DFT results

H interstitial near the amorphous HfO₂/amorphous In₃GaZn₂O₈ interface, 0.6 Å into the amorphous HfO2 from interface 1, bonded to 1 O at charge +1, bonded to 2 Hf + 1 Zn at charge -1 by HSE06 (remark: one site in one model) => net spin moment, q = +1 0.00 μB, shortest bond length of the H atom, to O, charge state +1 0.967 angstrom, net atomic charge on the H atom from IAO population analysis, charge state +1 0.38 e